Computed values

formula  system  functional  remark  energy relative to 1 perovskite CaTiO3 + 1 rock-salt CaO [meV per formula unit]
Ruddlesden-Popper form of Ca2TiO4  relaxed to zero stress  GGA-PBEsol  not checked against measurements  122.6